Zn5SeTe4 [R3m], (11-20) surface, 8.5 Å film; DFT-PBEsol; ionisation energy: 5.27 eV
α-disodium disulfide(10-10) surface, film thickness 17.6 Å; PW91; ionisation energy: 3.72 eV
Ge5Si [Imm2], (010) surface, 18.2 Å film, hydrogen-capped; HSE03; ionisation energy: 4.64 eV
tetradymite-type Sb2SeTe2, isolated sheet, layer number N = 1; r²SCAN+D3(BJ); ionisation energy: 5.02 eV